With harmonic transition-state theory on RPBE//rev-vdW-DF2, we obtain for the reaction CH3CH* + O* → CH3C* + OH* on Rh(111) (remark: only an estimate, as no saddle converged) a log10 of the forward rate constant in site⁻¹ s⁻¹ at 200 °C and unit coverages of 4.9, a log10 of the forward rate constant in site⁻¹ s⁻¹ at 300 °C and unit coverages of 6.4, a log10 of the forward rate constant in site⁻¹ s⁻¹ at 400 °C and unit coverages of 7.5 and a log10 of the reverse rate coefficient in s⁻¹ per surface site at 300 °C, for unit coverages of the reacting species of 2.4. With ωB97M-V//ωB97X-D3(BJ), we obtain for the gas-phase conversion of ScCl₃ to Sc(SiH₃)Cl₂ via silylation by Si₂H₆ with release of SiH₃Cl (remark: not checked against measurements; the saddle lies below the separated products) a ΔH‡(298 K) relative to separated reactants on the singlet surface of 94.1 kJ/mol.